HSE06-D3(BJ)//r²SCAN+rVV10 run on otherwise clean AlN(11-20), reaction NH2* → NH* + H* (decomposition of an adsorbed fragment; the group's H moves to a surface N atom that is three or more bonds from its site, and its N atom bonds to a surface Al atom that is two bonds from its site) at two bonded surface atoms (Al-NH2 and N-H), simulation cell of area 1.07 nm² (remark: not checked against measurements) finished: reaction energy = 1.61 eV
B2GP-PLYP-D3(BJ)//ωB97X-D3(BJ) run on gas-phase dissociative ionization e⁻ + SnMe3(SMe) → SnMe3⁺ + SMe + 2 e⁻ (remark: not checked against measurements) finished: thermochemical reaction threshold ΔE(0 K) = 9.39 eV